Calculations on NiGd₆Ba₇Te₁₂ (R3̄) with r2SCAN yield an E(lowest collinear) − E(spin spiral) of 0.0 meV per magnetic atom, a twist rate of the spin spiral of 0 ° per nm and a deviation from collinearity of the nearest mutually rotated spins in the spin spiral of 0.00 deg.
Calculations on ScVO3 (Pnma) with r²SCAN+U yield an E(lowest collinear) − E(spin spiral) of 0.0 meV per magnetic atom, a twist rate of the spin spiral of 0 ° per nm, a deviation from collinearity of the nearest mutually rotated spins in the spin spiral of 0.00 deg and a fraction of the spin-twist energy cost canceled by competing exchange interactions of 25 %.
With r²SCAN+rVV10, we obtain for Ta7S12 (C2/m) an E(lowest collinear) − E(spin spiral) of 0.0 meV per magnetic atom, a deviation from collinearity of the nearest mutually rotated spins in the spin spiral of 0.00 deg and a twist rate of the spin spiral of 0 ° per nm.
Calculations on V₃MgO₄ (Pm3̄m) with r²SCAN+U yield an E(lowest collinear) − E(spin spiral) of 0.0 meV per magnetic atom, a twist rate of the spin spiral of 0 ° per nm and a deviation from collinearity of the nearest mutually rotated spins in the spin spiral of 0.00 deg.
With r²SCAN+U, we obtain for Cu2FeSc4AlO10 (P-6m2) an E(lowest collinear) − E(spin spiral) of 15.7 meV per magnetic atom, a twist rate of the spin spiral of 739 ° per nm, a pitch length of the magnetic spiral of 5 Å and a deviation from collinearity of the nearest mutually rotated spins in the spin spiral of 60 deg.
With r²SCAN+U+rVV10, we obtain for Mn₆MgLi₇Se₇Br₇ (P3) an E(lowest collinear) − E(spin spiral) of 2.1 meV per magnetic atom, a twist rate of the spin spiral of 341 ° per nm, a pitch length of the magnetic spiral of 11 Å and a deviation from collinearity of the nearest mutually rotated spins in the spin spiral of 89 deg.
With r2SCAN, we obtain for spinel Cr₂CoO₄ an E(lowest collinear) − E(spin spiral) of 0.0 meV per magnetic atom, a twist rate of the spin spiral of 0 ° per nm, a deviation from collinearity of the nearest mutually rotated spins in the spin spiral of 0.00 deg and a fraction of the spin-twist energy cost canceled by competing exchange interactions of 40 %.
With r2SCAN, we obtain for MnCa₂BaPHF₄ (R3m) an E(lowest collinear) − E(spin spiral) of 17.3 meV per magnetic atom, a twist rate of the spin spiral of 294 ° per nm, a pitch length of the magnetic spiral of 12 Å and a deviation from collinearity of the nearest mutually rotated spins in the spin spiral of 60 deg.
Calculations on LiPb4MnTa5S11 (R3m) with r²SCAN+rVV10 yield an E(lowest collinear) − E(spin spiral) of 38.1 meV per magnetic atom, a twist rate of the spin spiral of 357 ° per nm, a pitch length of the magnetic spiral of 10 Å and a deviation from collinearity of the nearest mutually rotated spins in the spin spiral of 60 deg.
Calculations on Cr₄Cu₈Ge₇O₂₄ (P2/m) with r²SCAN+U yield an E(lowest collinear) − E(spin spiral) of 0.0 meV per magnetic atom, a deviation from collinearity of the nearest mutually rotated spins in the spin spiral of 0.00 deg and a twist rate of the spin spiral of 0 ° per nm.
Calculations on Y₂Gd₃CaKO₅Cl₆ (P31m) with r2SCAN yield an E(lowest collinear) − E(spin spiral) of 0.0 meV per magnetic atom, a twist rate of the spin spiral of 0 ° per nm and a deviation from collinearity of the nearest mutually rotated spins in the spin spiral of 0.00 deg.
With r2SCAN, we obtain for antiperovskite RhMn₃N (Pm3̄m) an E(lowest collinear) − E(spin spiral) of 0.0 meV per magnetic atom, a fraction of the spin-twist energy cost canceled by competing exchange interactions of 40 %, a deviation from collinearity of the nearest mutually rotated spins in the spin spiral of 0.00 deg and a twist rate of the spin spiral of 0 ° per nm.
Calculations on Al₂RhFe (P4/mmm) with r2SCAN yield an E(lowest collinear) − E(spin spiral) of 0.0 meV per magnetic atom, a twist rate of the spin spiral of 0 ° per nm, a deviation from collinearity of the nearest mutually rotated spins in the spin spiral of 0.00 deg and a fraction of the spin-twist energy cost canceled by competing exchange interactions of 0.00 %.
With r²SCAN+rVV10, we obtain for Mn₄CdLi₅Rb₅Se₁₀ (Cm) an E(lowest collinear) − E(spin spiral) of 10.6 meV per magnetic atom, a twist rate of the spin spiral of 289 ° per nm, a pitch length of the magnetic spiral of 12 Å and a deviation from collinearity of the nearest mutually rotated spins in the spin spiral of 61 deg.
Calculations on Rh₃Mn₂Nb (P6̄m2) with r2SCAN yield an E(lowest collinear) − E(spin spiral) of 6.4 meV per magnetic atom, a twist rate of the spin spiral of 866 ° per nm, a pitch length of the magnetic spiral of 4 Å and a deviation from collinearity of the nearest mutually rotated spins in the spin spiral of 60 deg.
With r²SCAN+U, we obtain for ilmenite-type TiCoO₃ an E(lowest collinear) − E(spin spiral) of 0.0 meV per magnetic atom, a twist rate of the spin spiral of 0 ° per nm, a deviation from collinearity of the nearest mutually rotated spins in the spin spiral of 0.00 deg and a fraction of the spin-twist energy cost canceled by competing exchange interactions of 0.00 %.